[DFT-LDA] beta-USi2 (P6/mmm), (11-20) surface, 4.0 Å film (remark: doubtful: it includes the strain energy of another functional's geometry): specific surface energy = 1.7 J/m^2